Calculated properties

1. Ac₃NaGeTe₃ in Pm3̄m: r2SCAN's bands fitted to HSE06's (with spin-orbit coupling) band gap of the bands used, in HSE06 with spin-orbit coupling, negative for an overlap -0.02 eV
2. TiCs₂Te₃ in Cmcm, temperature: 600, bands: hse06, doping: 21: r2SCAN's bands fitted to HSE06's (with spin-orbit coupling) band gap of the bands used, in HSE06 with spin-orbit coupling, negative for an overlap 1.11 eV
3. Cu3HgZn2GaSiTe8 in P-4, temperature: 600, bands: hse06, doping: 19: r2SCAN's bands fitted to HSE06's (with spin-orbit coupling) band gap of the bands used, in HSE06 with spin-orbit coupling, negative for an overlap 0.76 eV